First-principles data

We ran B3LYP-D4/C-PCM with no outer waters on the [Pb(C10H12N2O8)]²⁻ anion in water (roughly trigonal prismatic, singlet, ligand bound by 2 amine N and 4 carboxyl O; ligand, in any protonation state: ethylenediaminetetraacetate) and found that its zero-point vibrational energy (ZPVE) is 617.8 kJ mol⁻¹ and its Pb coordination number is 6.
We ran B3LYP-D4/C-PCM with no outer waters on Ga(C6H4O2)3³⁻ (aq) (octahedral, singlet, ligand bound by 6 phenolic O; ligand, in any protonation state: catecholate) and found that its zero-point vibrational energy (ZPVE) is 680.6 kJ mol⁻¹ and its Ga coordination number is 6.